Simulation summary

Crystal; Symmetry; System; Theory; Result
HfZrW2Cr2; Imm2; +1.6% uniaxial strain along [010]; SevenNet-0 (machine-learned potential); mean atomic volume 17.0 Å³ per atom
B2 ZrRu; Pm-3m; -1.2% biaxial strain in the (001) plane; PBE; "D(E) averaged from about 0.2 eV below to about 0.2 eV above E_F 0.326 states/eV per atom; mean Fermi velocity ⟨v_F⟩ 6.539 10⁵ m/s; elastic strain energy 5.817 meV per atom; average in-plane stress (tensile positive) -4.510 GPa"